First-principles data

Compound; Symmetry; System; Theory; Remark; Result
SiTeH2; P4/mmm; -; DFT (PBEsol); -; computed band gap 0.00 eV
ZrNbRu2Si2; Pm; +2% uniaxial strain along [100]; DFT (PBE); -; "density of states within about 0.4 eV of the Fermi level 0.668 states/eV per atom; energy relative to the unstrained cell 3.650 meV/atom; uniaxial stress, positive in tension 3.940 GPa"
PbSnO3; P4mm; -; DFT (PBEsol); doubtful; lattice constant c 4.123 Å
Tl4C3; R-3m; -; PBE+D3(BJ); doubtful: it includes the strain energy of another functional's geometry; formation energy 1.59 eV per atom
AgCu3O2; R-3m; -; vdW-DF-cx; -; "hole mass (harmonic mean over directions) 0.538 m_e; elastic constant C11 112.6 GPa; elastic constant C12 82.47 GPa; elastic constant C13 94.24 GPa; elastic constant C33 121.2 GPa"
ordered CaZr0.5Ti0.5O3; P4mm; -; rigid-ion Morse (force field); doubtful: it relaxed to a cell whose proportions differ from the given one's by over 8%; "shear modulus (Hill average) 82.58 GPa; Young's modulus (Hill average) 210.1 GPa; Poisson's ratio (Hill average) 0.272; longitudinal speed of sound in a polycrystal 8.018 km/s; transverse speed of sound in a polycrystal 4.485 km/s; elastic Debye temperature 636.2 K"
WNb3S8; P-6m2; -1% biaxial strain in the (0001) plane; PBE+D3(BJ); doubtful; density of states within about 0.4 eV of the Fermi level 0.511 states/eV per atom
In6PNAs2Sb2; Cm; sheared by +1.2% between the [100] and [010] axes; r2SCAN meta-GGA; -; "energy relative to the unstrained cell 0.437 meV/atom; shear stress 0.423 GPa"
WMoO6; P4/nmm; +1% biaxial strain in the (110) plane; PET-MAD-S 1.6 (machine-learned potential); -; lowest optical phonon at the zone centre (negative if imaginary) -219.3 cm⁻¹
Nb3MoO8; Cmmm; -2% (100) biaxial strain; r2SCAN meta-GGA; -; "density of states within about 0.4 eV of the Fermi level 0.256 states/eV per atom; spin polarisation near the Fermi level -23.42 %; largest spin moment on one atom 1.930 μB; energy relative to the unstrained cell 19.35 meV/atom; mean in-plane stress, positive in tension -13.23 GPa"
ZrMoSi4; P2; -; SevenNet-l3i5 (machine-learned potential); -; formation energy -0.51 eV per atom
Li2HgPb; P63/mmc; cell parameters taken from Li2MgPb; PET-OMat-S (machine-learned potential); -; lowest optical phonon at the zone centre (negative if imaginary) -63.79 cm⁻¹